Simulation summary

When interstitial C in monoclinic HfO2 in P21/c (charge +2, C1 symmetry, local vibrational mode: the 3rd highest of 3, mostly of atoms other than the defect's C) is calculated with r2SCAN (remark: its lab check passed, but had no case like this; may lie within the host's longitudinal optical band), the harmonic vibrational frequency shift on substituting ¹³C for the defect's ¹²C is -3.4 cm-1.
We ran r2SCAN on a defect pair of a N self-interstitial and a N self-interstitial (Nᵢ–Nᵢ) in wurtzite GaN (charge +2, Cs symmetry, local vibrational mode: the 4th highest of 8 found about its light atoms) (remark: the defect has a further local mode, which wasn't calculated) and found that its ¹⁴N → ¹⁵N isotope shift of the harmonic frequency with both defect N atoms substituted is -3.9 cm-1.
We ran r2SCAN on a defect pair of a Hf dopant on a Ga site and a N dopant on an O site (Hf_Ga–N_O) in monoclinic Ga₂O₃ (charge 0, at a 4-fold site of O and a 6-fold site of Ga, C1 symmetry, local vibrational mode: the only one, mainly a stretch of Ga-N) (remark: its lab check passed, but had no case like this; may lie within the host's longitudinal optical band) and found that its Δω_harm (¹⁴N → ¹⁵N at the defect N) is -17.9 cm-1 and its harmonic wavenumber shift Δν for ¹⁸O-for-¹⁶O substitution at a neighboring oxygen atom is -3.8 cm-1.
We ran r2SCAN on a defect pair of a Si dopant on a Ga site and antisite Zn on the Ga sublattice (Si_Ga–Zn_Ga) in GaInO₄Zn in P2/m (Ga and Zn ordered in rows, charge 0, C1 symmetry, local vibrational mode: the 2nd highest of 4) (remark: its lab check passed, but had no case like this) and found that its harmonic vibrational frequency shift on substituting ³⁰Si for the defect's ²⁸Si is -10.9 cm-1 and its ¹⁶O → ¹⁸O isotope shift of the harmonic frequency for an O atom 1.64 Å from the defect Si atom is -14.8 cm-1.
When a C dopant on an Al site (C_Al) in 2H-AlN (charge +1, C3v symmetry, local vibrational mode: the only one, mostly of atoms other than the defect's C, in a phonon gap) is calculated with r2SCAN (remark: its lab check passed, but had no case like this), the harmonic vibrational frequency shift on substituting ¹³C for the defect's ¹²C is -2.3 cm-1 and the Δω_harm (¹⁴N → ¹⁵N at an N site 1.57 Å from the defect C) is -4.1 cm-1.
We ran r2SCAN on a defect pair of a Mg dopant on a Si site and a N dopant on an O site (Mg_Si–N_O) in low quartz (O₂Si) (charge +2, C1 symmetry, local vibrational mode: the only one, mainly a stretch of O-N) (remark: its lab check passed, but had no case like this; may lie within the host's longitudinal optical band) and found that its Δω_harm (¹⁴N → ¹⁵N at the defect N) is -18.3 cm-1 and its ¹⁶O → ¹⁸O isotope shift of the harmonic frequency for an O atom 1.28 Å from the defect N atom is -26.2 cm-1.
When B on Ge's site in zinc-blende SiGe in F-43m (an ordered alloy, charge -1, Td symmetry, local vibrational mode: the highest of 2, 3-fold degenerate) is calculated with r2SCAN, the harmonic vibrational frequency shift on substituting ¹⁰B for the defect's ¹¹B is 23.4 cm-1.
We ran r2SCAN on O on As's site next to interstitial H in zinc-blende AlAs in F-43m (charge 0, Cs symmetry, local vibrational mode: the 9th highest of 10 found about its light atoms, in a phonon gap) (remark: its lab check passed, but had no case like this; further local modes may be missing) and found that its harmonic wavenumber shift Δν on substituting ¹⁸O for ¹⁶O at the defect's oxygen site is -1.8 cm-1.
When a defect pair of a F dopant on an O site and a H interstitial (F_O–Hᵢ) in alpha-Al₂O₃ (charge 0, C1 symmetry, local vibrational mode: the highest of 3) is calculated with r2SCAN, the Δω_harm (H→D at the defect) is -510.9 cm-1 and the harmonic isotopic frequency ratio ω_H/ω_D (D substituted for the H atom of the defect) is 1.392.
We ran r2SCAN on N on O's site in HfZrO4 in Pc (polar orthorhombic phase, Hf and Zr in alternate (001) planes, charge +3, at a 3-fold site of O, C1 symmetry, local vibrational mode: the highest of 2, mainly a stretch of O-N) (remark: its lab check passed, but had no case like this; the structure may be metastable in r2SCAN) and found that its Δω_harm (¹⁴N → ¹⁵N at the defect N) is -19.2 cm-1 and its ¹⁶O → ¹⁸O isotope shift of the harmonic frequency for an O atom 1.44 Å from the defect N atom is -13.9 cm-1.
We ran r2SCAN on a defect pair of an Al dopant on a Si site and a H interstitial (Al_Si–Hᵢ) in β-N₄Si₃ in P6₃/m (charge 0, C1 symmetry, local vibrational mode: the 4th highest of 5, mostly of atoms other than the defect's H, in a phonon gap) (remark: its lab check passed, but had no case like this) and found that its Δω_harm (H→D at the defect) is -23.5 cm-1, its harmonic isotopic frequency ratio ω_H/ω_D (D substituted for the H atom of the defect) is 1.030 and its Δω_harm (¹⁴N → ¹⁵N at an N site 1.06 Å from the defect H) is -17.9 cm-1.
We ran r2SCAN on a H interstitial (Hᵢ) in 4H-CSi in P6₃mc (4H polytype, charge -1, C3v symmetry, local vibrational mode: the 2nd highest of 2, 2-fold degenerate) and found that its Δω_harm (H→D at the defect) is -384.4 cm-1 and its harmonic isotopic frequency ratio ω_H/ω_D (D substituted for the H atom of the defect) is 1.356.
We ran r2SCAN on a defect pair of a Ti dopant on a Hf site and a H interstitial (Ti_Hf–Hᵢ) in hafnon (HfO₄Si) (charge +1, C1 symmetry, local vibrational mode: the highest of 4, mainly a stretch of O-H) and found that its Δω_harm (H→D at the defect) is -917.4 cm-1, its harmonic isotopic frequency ratio ω_H/ω_D (D substituted for the H atom of the defect) is 1.374 and its ¹⁶O → ¹⁸O isotope shift of the harmonic frequency for an O atom 0.99 Å from the defect H atom is -10.7 cm-1.
We ran r2SCAN on a defect pair of antisite B on the N sublattice and a H interstitial (B_N–Hᵢ) in h-BN in P6₃/mmc (at the measured lattice, charge -1, Cs symmetry, local vibrational mode: the only one, mainly a stretch of B-H) and found that its Δω_harm (H→D at the defect) is -654.6 cm-1, its harmonic isotopic frequency ratio ω_H/ω_D (D substituted for the H atom of the defect) is 1.351 and its harmonic vibrational frequency shift on substituting ¹⁰B for the defect's ¹¹B is 9.8 cm-1.
When a H interstitial (Hᵢ) in rock-salt MgO (charge +1, C3v symmetry, local vibrational mode: the 2nd highest of 2, a bend or wag of H across its bond to O, 2-fold degenerate) is calculated with r2SCAN, the Δω_harm (H→D at the defect) is -290.8 cm-1 and the harmonic isotopic frequency ratio ω_H/ω_D (D substituted for the H atom of the defect) is 1.352.
We ran r2SCAN on a defect pair of a Ge substitutional and a Cl interstitial (Ge_Si–Clᵢ) in diamond cubic Si (charge +1, C1 symmetry, local vibrational mode: the only one, an asymmetric Si-Cl-Si stretch) (remark: may depend on the cell's size and k-points) and found that its isotope shift of the harmonic wavenumber (³⁷Cl in place of ³⁵Cl at the defect's Cl) is -1.6 cm-1.
When a defect pair of a B substitutional and a Sn substitutional (B_Ge–Sn_Ge) in diamond-cubic Ge in Fd3̄m (at the measured lattice, charge -1, C3v symmetry, local vibrational mode: the highest of 2, 2-fold degenerate) is calculated with r2SCAN, the harmonic vibrational frequency shift on substituting ¹⁰B for the defect's ¹¹B is 25.0 cm-1.
When Zr on La's site next to interstitial O in hexagonal La2O3 in P-3m1 (charge -1, C3 but nearly C3v symmetry, local vibrational mode: the highest of 2, an asymmetric Zr-O-O stretch) is calculated with r2SCAN (remark: its lab check passed, but had no case like this), the harmonic wavenumber shift Δν on substituting ¹⁸O for ¹⁶O at the defect's oxygen site is -27.4 cm-1 and the harmonic ¹⁶O → ¹⁸O isotope shift for an O atom 2.43 Å from the defect O atom is -4.6 cm-1.
When a defect pair of a H interstitial and a H interstitial (Hᵢ–Hᵢ) in tungstenite (S₂W) in P6₃/mmc (2H polytype, at the measured lattice, charge 0, C2h symmetry, local vibrational mode: the 3rd highest of 5, mainly a rattling of the whole H2 molecule) is calculated with r2SCAN, the Δω_harm (H → D at both defect H atoms) is -161.8 cm-1 and the harmonic frequency ratio r = ω(H,H)/ω(D,D) for the doubly deuterated defect is 1.321.
When Si on Zr's site next to interstitial H in monoclinic ZrO2 in P21/c (charge -1, C1 symmetry, local vibrational mode: the 4th highest of 6, a bend or wag of H across its bond to Si) is calculated with r2SCAN (remark: its lab check passed, but had no case like this), the harmonic vibrational frequency shift on substituting ³⁰Si for the defect's ²⁸Si is -7.6 cm-1 and the ¹⁶O → ¹⁸O isotope shift of the harmonic frequency for an O atom 1.63 Å from the defect Si atom is -7.5 cm-1.
When a defect pair of a N dopant on a Se site and a Ta dopant on a W site (N_Se–Ta_W) in 2H-Se₂W (2H polytype, at the measured lattice, charge -1, Cs symmetry, local vibrational mode: the highest of 4) is calculated with r2SCAN, the Δω_harm (¹⁴N → ¹⁵N at the defect N) is -19.6 cm-1.
When a Si dopant on an Y site (Si_Y) in bixbyite O₃Y₂ (charge -1, C1 symmetry, local vibrational mode: the highest of 3) is calculated with r2SCAN (remark: its lab check passed, but had no case like this), the harmonic vibrational frequency shift on substituting ³⁰Si for the defect's ²⁸Si is -9.5 cm-1.